Simulation summary

- C₃₆H₃₄CoN₂O₆ (P1̄): r²SCAN+rVV10 formation enthalpy -0.18 eV atom⁻¹
- UPd₂Al₃ (P6/mmm): r2SCAN meta-GGA reflectance at a wavelength of 450 nm 40 %, reflectance at a wavelength of 550 nm 53 %, reflectance at a wavelength of 633 nm 55 %, reflectance at a wavelength of 650 nm 56 %
- Cs₄RbAu₂H (C2/m): r2SCAN meta-GGA PDOS(EF) of gold 5d orbitals per eV per atom of Au 0.007, PDOS(EF) of hydrogen 1s orbitals per eV per atom of H 0.072
- MoCo₂Ir (Cmcm): r2SCAN meta-GGA ρλ product along the least favorable axis 21.3 ×10⁻¹⁶ Ω m²
- PaPdGeH (P3m1): r²SCAN shifted to the HSE06 gap + spin-orbit coupling n(0) 6.50, ε∞ 42.3, refractive index at 589 nm 3.78, long-wavelength birefringence 1.233, 589 nm birefringence 0.389, energy at which direct absorption first reaches 1 per micrometre 0.40 eV
- Na₅CaBr₇ (Cmcm): HSE06 hybrid DFT calculated band gap 5.34 eV
- PaOBr₂ (R3m): r²SCAN+rVV10 principal component of the electric field gradient at the oxygen site -2.09 ×10²¹ V/m², oxygen electric field gradient (EFG) asymmetry parameter 0.00, absolute value of the nuclear quadrupole coupling constant of oxygen 1.29 MHz, frequency of the uppermost O NQR line 0.387 MHz
- Cu₂Te₂Se₅ (C2/m): r²SCAN+rVV10 solar absorptance of an opaque sample 51 %, visible light transmittance of a 10 nm film 24 %, spectral width of the hyperbolic regime 0.00 eV, average interband dielectric loss factor ε″ over the 800–2500 nm band 21
- LuTa₃O₉ (Pnma): r2SCAN meta-GGA mean net atomic charge of Lu from Bader analysis 2.29 e, mean net atomic charge of Ta from Bader analysis 3.05 e, mean net atomic charge of O from Bader analysis -1.27 e
- Ag₂InTeSe₄ (I4̄m2): r2SCAN meta-GGA Re εr at 633 nm wavelength 4.8, imaginary relative permittivity (2nk) at 633 nm 15
- Cd₄SiS₆ (Cc): r²SCAN shifted to the HSE06 gap n(0) 2.31, ε∞ 5.32, refractive index at 589 nm 2.43, long-wavelength birefringence 0.019, 589 nm birefringence 0.021, energy at which direct absorption first reaches 1 per micrometre 2.79 eV
- AgCuMnF₆ (P4₂nm): HSE06 hybrid DFT calculated band gap 1.11 eV
- CuTcBr6 (C2/m): HSE06 hybrid DFT calculated band gap 1.42 eV
- Rb3La3PaSe8 (R-3m): r²SCAN+rVV10 Pa spin moment magnitude (with SOC) 0.88 μ_B
- Cs₂CeCl₈ (C2/m): r²SCAN+rVV10 DOS effective mass md* of the conduction band 35 m₀, Nc at 300 K 5.2e+21 cm^-3, energy separation to the next conduction band 0.15 eV, effective mass of a hole (m*h) 8.0 m₀, hole DOS mass mdh 14 m₀, Nv at 300 K 1.3e+21 cm^-3
- Mg₂NbPd₃ (P4/mmm): r2SCAN meta-GGA ρλ product along the least favorable axis 13.0 ×10⁻¹⁶ Ω m²
- Cs5PdAuO2 (P4/mmm): HSE06 hybrid DFT calculated band gap 0.66 eV
- RbK₂PdF₆ (P2₁/c): HSE06 hybrid DFT calculated band gap 2.81 eV
- YFe₄In (F4̄3m): r2SCAN meta-GGA CIELAB lightness L* 79, CIELAB a* (+ red, − green) -2, yellowness (b*) 7, CIELAB chroma C* 7
- ScZnGe (P6₃/mmc): r2SCAN meta-GGA Re εr at 633 nm wavelength 5.0, imaginary relative permittivity (2nk) at 633 nm 23
- C₆H₃Li₂N₃O₇ (P2₁): r²SCAN+rVV10 elastic tensor component C46 -2.7 GPa
- BaCuBe₂F₈ (C2/m): r2SCAN meta-GGA hole eff. mass (b direction) 5.8 m₀, mh* along c 44 m₀
- HgSnSe (Cmcm): r²SCAN+rVV10 ρλ product along the least favorable axis 304 ×10⁻¹⁶ Ω m²
- NiIr₄CuGa₂ (P4/mmm): r2SCAN meta-GGA ρλ product along the least favorable axis 13.3 ×10⁻¹⁶ Ω m², transport spin polarization Pt 47 %